First-principles data

* B2 F2 O3 Sn1 [P31m], gap: G0W0: the Bethe-Salpeter equation (on r2SCAN's bands, from G0W0's gap) calculated optical gap (first bright exciton, based on the G₀W₀ band gap) 6.55 eV